DFT results

Task: estimate the rev-vdW-DF2 result for In$_{3}$Lu (Pm-3m) (remark: doubtful).
Answer: mean magnitude of the group velocity on the Fermi surface 7.521 10⁵ m/s

Q: What does DFT-PBEsol give for Zn$_{2}$Th (P6/mmm) (remark: doubtful)?
A: The mean magnitude of the group velocity on the Fermi surface is 3.629 10⁵ m/s.

Q: What does DFT-r2SCAN give for L10 CuNi?
A: The mean magnitude of the group velocity on the Fermi surface is 3.114 10⁵ m/s.

Task: estimate the DFT-PBE result for NiAg3 (I4/mmm).
Answer: mean magnitude of the group velocity on the Fermi surface 5.553 10⁵ m/s, unscreened plasma energy averaged over polarisation directions 5.347 eV, Drude plasma frequency for light polarized in the basal plane 5.251 eV, intraband plasma energy for polarisation parallel to the c axis 5.534 eV, directionally averaged resistivity–mean free path product 10.75 10⁻¹⁶ Ω m² and ab-plane ρ × λ 11.27 10⁻¹⁶ Ω m²

Task: estimate the DFT (LDA) result for hexagonal close-packed nickel (+0.8% uniaxial strain along [1-100]) (remark: doubtful).
Answer: mean magnitude of the group velocity on the Fermi surface 1.983 10⁵ m/s

Task: estimate the DFT-PBEsol result for Nb$_{3}$Sn (niobium stannide) (Pm-3m) (-0.5% biaxial strain in the (111) plane) (remark: doubtful).
Answer: mean magnitude of the group velocity on the Fermi surface 3.042 10⁵ m/s

Q: What does PBE+D3(BJ) give for Bi2Zn (I4/mmm) (remark: doubtful)?
A: The mean magnitude of the group velocity on the Fermi surface is 10.07 10⁵ m/s.

Task: estimate the PW91 result for HfTaN2 (P-6m2) (remark: doubtful).
Answer: mean magnitude of the group velocity on the Fermi surface 4.800 10⁵ m/s